Simulation summary

## bromellite (beryllium oxide), (11-20) surface, 8.1 Å thick film
PBE0@PBE results
ionization potential (IP): 9.06 eV

## NiTiCl6 (R3)
PBEsol results
remark: doubtful
electron band mass: 4.67 m_e

## orthorhombic FeNiB2 (010) surface (#31), 15.3 Å thick film
BLYP results
electronic DOS in a window of about ±0.2 eV centered on the Fermi energy: 0.789 states/eV per atom

## CsTlI2 (P-3m1), (10-10) surface, 18.0 Å film
SevenNet-l3i5 (machine-learned potential) results
γ_surf: 0.06 J m⁻²